Computed values

When a Zn atom (bonded to 5 O; 4.00 Å from the defect) at an O vacancy (charge 0; the missing O was bonded to 1 Ga and 2 Zn; nearest metals Zn at 1.3 Å, Ga at 1.6 Å, Zn at 2.2 Å, Zn at 3.4 Å and Ga at 3.4 Å) in amorphous Ga-Zn-O with Ga:Zn = 1:2 is calculated with r²SCAN (remark: not checked against measurements; a learned potential made the glass; with the core hole its sign may differ), the initial-state zinc 1s core-electron binding energy minus its mean value in the film without defects is 0.03 eV and the change in the atom's initial-state Zn 1s binding energy on introducing the defect is 0.14 eV.